DFT results

| formula | space group | method | bulk modulus [GPa] |
|---|---|---|---|
| CoNi3S4 | P-43m | DFT (PBEsol) | 61 |